Simulation summary

ordered Ge$_{1.5}$Si$_{1.5}$N$_4$ (R3) / PBEsol / mean electron effective mass: 0.34 electron masses
Cs4InNbBr12 (R-3m) / PBEsol (remark: doubtful) / mean electron effective mass: 2.39 electron masses
Ge$_2$CO$_6$ (C222) / r²SCAN+D3(BJ)-ATM / mean electron effective mass: 0.48 electron masses
MgB2ZrO6 (R-3) / LDA (remark: doubtful) / mean electron effective mass: 2.48 electron masses
ordered PbHf$_{0.5}$Ti$_{0.5}$O$_3$ (P4mm), +1.5% biaxial strain in the (100) plane, other dimensions held / AM05 / mean electron effective mass: 0.49 electron masses
Hf$_3$GeO$_8$ (Pmm2) / PBE / mean electron effective mass: 0.47 electron masses
La$_2$Y$_2$Lu$_2$O$_9$ (P3m1) / mBJ (remark: doubtful) / mean electron effective mass: 7.27 electron masses
ordered Sn$_{0.5}$Si$_{0.5}$O$_2$ (C2) / vdW-DF-C09 / mean electron effective mass: 0.76 electron masses